Simulation summary

Compound, Symmetry, System, Method, Result
YScIn2N4, Pmm2, -, DFT (r2SCAN), longest distance from N to its first shell of neighbours 2.432 Å
gold (Au), Fm-3m, uniaxial [111] strain of -0.75%, hybrid DFT (HSE06), "density of states within about 0.2 eV of the Fermi level 0.235 states/eV per atom; mean Fermi velocity 16.34 10⁵ m/s; energy relative to the unstrained cell 0.534 meV/atom; uniaxial stress, positive in tension -0.952 GPa"